DFT results

We ran r2SCAN meta-GGA on YScRh in P21/m and found that its interband contribution to ε_2 at 3 eV is 13 and its interband contribution to ε_2 at 5 eV is 6.9.

We ran r2SCAN meta-GGA on Ba2Au6Sn3 in P-62m and found that its interband contribution to ε_2 at 3 eV is 10 and its interband contribution to ε_2 at 5 eV is 5.4.

When Sc3Ni2 in R-3 is calculated with r2SCAN meta-GGA, the interband contribution to ε_2 at 3 eV is 14 and the interband contribution to ε_2 at 5 eV is 5.7.

We ran r²SCAN+rVV10 on Eu3CdO in Pm-3m and found that its interband contribution to ε_2 at 0.5 eV is 34, its interband contribution to ε_2 at 0.75 eV is 37, its interband contribution to ε_2 at 1 eV is 17, its interband contribution to ε_2 at 1.25 eV is 13, its interband contribution to ε_2 at 1.5 eV is 8.1 and its interband contribution to ε_2 at 2 eV is 10.

We ran r2SCAN meta-GGA on HfTa5 in Cmmm and found that its interband contribution to ε_2 at 3 eV is 12 and its interband contribution to ε_2 at 5 eV is 14.

We ran r2SCAN meta-GGA on Ni2IrPd in R-3m and found that its interband contribution to ε_2 at 3 eV is 13 and its interband contribution to ε_2 at 5 eV is 5.4.

We ran r2SCAN meta-GGA on La2CuZn4Al3 in P-4m2 and found that its interband contribution to ε_2 at 3 eV is 13 and its interband contribution to ε_2 at 5 eV is 8.8.

When Ca3Ag4Bi4 in Immm is calculated with r²SCAN+rVV10, the interband contribution to ε_2 at 3 eV is 22 and the interband contribution to ε_2 at 5 eV is 5.3.

We ran r2SCAN meta-GGA on NbMnFeGe in F-43m and found that its interband contribution to ε_2 at 3 eV is 27 and its interband contribution to ε_2 at 5 eV is 12.

When Ta3Fe in Pm-3n is calculated with r2SCAN meta-GGA, the interband contribution to ε_2 at 3 eV is 16 and the interband contribution to ε_2 at 5 eV is 8.6.

We ran r2SCAN meta-GGA on Sc3Ru3AlGe2 in P-62m and found that its interband contribution to ε_2 at 0.5 eV is 4.7, its interband contribution to ε_2 at 0.75 eV is 7.9, its interband contribution to ε_2 at 1 eV is 26, its interband contribution to ε_2 at 1.25 eV is 26, its interband contribution to ε_2 at 1.5 eV is 24 and its interband contribution to ε_2 at 2 eV is 19.

We ran r2SCAN meta-GGA on Cu6GaSi in P-6m2 and found that its interband contribution to ε_2 at 0.5 eV is 113, its interband contribution to ε_2 at 0.75 eV is 43, its interband contribution to ε_2 at 1 eV is 16, its interband contribution to ε_2 at 1.25 eV is 8.8, its interband contribution to ε_2 at 1.5 eV is 6.3 and its interband contribution to ε_2 at 2 eV is 4.4.

When Hf2CuAs in P21/m is calculated with r2SCAN meta-GGA, the interband contribution to ε_2 at 0.5 eV is 33, the interband contribution to ε_2 at 0.75 eV is 29, the interband contribution to ε_2 at 1 eV is 20, the interband contribution to ε_2 at 1.25 eV is 16, the interband contribution to ε_2 at 1.5 eV is 13 and the interband contribution to ε_2 at 2 eV is 13.

When Sb2Se in P21/m is calculated with r²SCAN+rVV10, the interband contribution to ε_2 at 3 eV is 18 and the interband contribution to ε_2 at 5 eV is 8.2.

We ran r2SCAN meta-GGA on ScMgHf in P4/nmm and found that its interband contribution to ε_2 at 0.5 eV is 92, its interband contribution to ε_2 at 0.75 eV is 58, its interband contribution to ε_2 at 1 eV is 41, its interband contribution to ε_2 at 1.25 eV is 32, its interband contribution to ε_2 at 1.5 eV is 29 and its interband contribution to ε_2 at 2 eV is 20.

We ran r2SCAN meta-GGA on CaCu2P2 in I4/mmm and found that its interband contribution to ε_2 at 3 eV is 15 and its interband contribution to ε_2 at 5 eV is 8.0.

We ran r2SCAN meta-GGA on NbPdPt2 in Pmmn and found that its interband contribution to ε_2 at 0.5 eV is 37, its interband contribution to ε_2 at 0.75 eV is 25, its interband contribution to ε_2 at 1 eV is 29, its interband contribution to ε_2 at 1.25 eV is 32, its interband contribution to ε_2 at 1.5 eV is 29 and its interband contribution to ε_2 at 2 eV is 30.

When V4SiC2As in P-6m2 is calculated with r2SCAN meta-GGA, the interband contribution to ε_2 at 0.5 eV is 36, the interband contribution to ε_2 at 0.75 eV is 32, the interband contribution to ε_2 at 1 eV is 40, the interband contribution to ε_2 at 1.25 eV is 40, the interband contribution to ε_2 at 1.5 eV is 34 and the interband contribution to ε_2 at 2 eV is 20.

When Zr7Ir2Te2 in Imm2 is calculated with r2SCAN meta-GGA, the interband contribution to ε_2 at 0.5 eV is 55, the interband contribution to ε_2 at 0.75 eV is 39, the interband contribution to ε_2 at 1 eV is 29, the interband contribution to ε_2 at 1.25 eV is 29, the interband contribution to ε_2 at 1.5 eV is 23 and the interband contribution to ε_2 at 2 eV is 19.

We ran r2SCAN meta-GGA on La6In5Sb in Immm and found that its interband contribution to ε_2 at 0.5 eV is 52, its interband contribution to ε_2 at 0.75 eV is 43, its interband contribution to ε_2 at 1 eV is 31, its interband contribution to ε_2 at 1.25 eV is 26, its interband contribution to ε_2 at 1.5 eV is 23 and its interband contribution to ε_2 at 2 eV is 22.

We ran r2SCAN meta-GGA on Pd2InSi in P21/c and found that its interband contribution to ε_2 at 3 eV is 14 and its interband contribution to ε_2 at 5 eV is 7.4.

We ran r2SCAN meta-GGA on FePd2Pt5 in I4/mmm and found that its interband contribution to ε_2 at 3 eV is 12 and its interband contribution to ε_2 at 5 eV is 4.7.

When VMo in Cmmm is calculated with r2SCAN meta-GGA, the interband contribution to ε_2 at 0.5 eV is 55, the interband contribution to ε_2 at 0.75 eV is 42, the interband contribution to ε_2 at 1 eV is 33, the interband contribution to ε_2 at 1.25 eV is 35, the interband contribution to ε_2 at 1.5 eV is 35 and the interband contribution to ε_2 at 2 eV is 26.

When FePt2Cu in P4/mmm is calculated with r2SCAN meta-GGA, the interband contribution to ε_2 at 0.5 eV is 22, the interband contribution to ε_2 at 0.75 eV is 34, the interband contribution to ε_2 at 1 eV is 30, the interband contribution to ε_2 at 1.25 eV is 29, the interband contribution to ε_2 at 1.5 eV is 35 and the interband contribution to ε_2 at 2 eV is 26.